Calculated properties

Within r2SCAN, N_{O} (next to 1 H and 1 S) in H2CoSO5 in C2/c (x_N = 5%) is found to have a total magnetic moment per cell of 13 Bohr magnetons and a maximum site-projected spin moment of 2.881 Bohr magnetons.

A (100) slab of ordered Cd0.4Zn0.6S0.4Se0.6 in Imm2 (film 6.0 angstroms in thickness) was studied in r2SCAN, where its γ_surf equals 0.45 J/m2.

Within optB88-vdW, Mo9NiSi6 in C2 is found to have a N(E) within ~0.4 eV of E_F of 0.631 states/eV per atom.

Within HSE06, Br substituting for S in Cu3AsS4 in I-42m (1 in 16) is found to have a N(E) within ~0.4 eV of E_F of 0.124 states/eV per atom.

Within r2SCAN, Mg3YLu2Ir2Au in Amm2 is found to have a heat of formation of -0.75 eV atom⁻¹.

Within PBEsol, Ca_{Au}^× in CaAu2In in Fm-3m (32-atom cell, chemical potentials of the pure elements) (remark: doubtful) is found to have a formation energy E_f of 0.41 eV.

Within HSE06+D3(BJ), S_{Br} in NbOCl2Br in C2 (substituted fraction x = 1/6) (remark: doubtful) is found to have a theoretical maximum gap around the Fermi energy of 1.818 eV.

Within r2SCAN, ordered Mg0.5Zn0.5Mn2Se3 in Amm2 is found to have a calculated density of 4.518 g/cm3, an average nearest-neighbor distance of 2.535 angstrom, a cell parameter a of 5.643 angstrom, a lattice parameter b of 13.26 angstrom, a cell parameter along the c axis of 7.692 angstrom and an average nearest-neighbor distance around Mn (CN = 5) of 2.674 angstrom.

Within DD-r²SCANH, B_{C} in RbCrC2O6 in R-3 (substituted fraction x = 1/8) is found to have a theoretical maximum gap around the Fermi energy of 3.566 eV, a theoretical energy separation between the highest filled and lowest empty states of 2.564 eV, a total magnetic moment per cell of 11 Bohr magnetons and a maximum site-projected spin moment of 2.648 Bohr magnetons.

Within r²SCAN+rVV10, the (10-11) surface of Ta7Cr6 in R-3m (12.6 Å film) is found to have a N(E) within ~0.2 eV of E_F of 0.924 states/eV per atom.

The (001) surface of Ta2Nb2Mn in I4/mmm (8.1 Å film) was studied in PBEsol, where its theoretical energy gap equals 0.00 eV.

Zr4SO3H4Br4 in R3m was studied in SevenNet-l3i5+D3(BJ) (machine-learned potential), where its heat of formation equals -1.57 eV atom⁻¹.

MoInO4 in P21/c was studied in SevenNet-0 (machine-learned potential), where its cell volume per atom equals 12.6 Å³ per atom.

Within HSE06, the (100) surface of Ag2AuVS4 in I-42m (13.8 Å film) (remark: doubtful: it includes the strain energy of another functional's geometry) is found to have a γ_surf of 0.15 J/m2.

IrBiTe in P213 was studied in PBEsol, where its cell volume per atom equals 23.1 Å³ per atom.

Within PBEsol, V_{Au}^× in Mg4AuCu in I422 (48-atom cell, chemical potentials of the pure elements) is found to have a formation energy E_f of 2.11 eV.

Within HSE06, Ni4AuZn3 in Pmma is found to have a N(E) within ~0.4 eV of E_F of 0.326 states/eV per atom.

LiSr4Bi3O12 in Im-3m was studied in r²SCAN0, where its theoretical energy gap equals 3.10 eV.

A neutral Y vacancy (site 3 of 3) in Y5S6 in C2/m (33-atom cell) was studied in r2SCAN, where its mean outward relaxation of the nearest neighbours around the defect equals 0.067 angstrom and its largest displacement of a host atom equals 0.095 angstrom.

Al_{Sn} (next to 1 Ag and 5 Sb) in AgSn5Sb4 in Fmmm (substituted fraction x = 1/15) was studied in r2SCAN, where its N(E) within ~0.4 eV of E_F equals 0.454 states/eV per atom.

Nb_{Ta} (site 3 of 5) in Ta5Ti3C8 in R3m (x_Nb = 6.67%) was studied in HSE06, where its N(E) within ~0.4 eV of E_F equals 0.229 states/eV per atom.

A neutral S vacancy (next to 2 La and 4 Tl) in LaTl5S4 in P-1 (30-atom cell) was studied in DD-RSH-CAM, where its theoretical maximum gap around the Fermi energy equals 1.021 eV.

Ge_{Se}^× in ordered GeS0.25Se0.25Te0.5 in R3m (32-atom cell, chemical potentials of the pure elements) was studied in optB86b-vdW (remark: doubtful: it includes the strain energy of another functional's geometry), where its formation energy E_f equals 1.32 eV.

Ag_{Rh} in Ir2RhGa4 in I4/mmm (substituted fraction x = 1/4) was studied in r2SCAN, where its cell parameter a equals 6.090 angstrom, its cell parameter along the c axis equals 5.824 angstrom, its average bond length at the dopant site (8 nearest neighbors) equals 2.731 angstrom and its relative change in volume per atom equals 1.661 %.